DFT results

Task: estimate the RPBE//rev-vdW-DF2 result for the reaction SiHCH2CHCH2* → CH2CHCH2* + SiH* on Si-terminated PtSi(011) (axes b < a < c) (remark: not checked against measurements).
Answer: reaction energy (each species adsorbed separately) 0.31 eV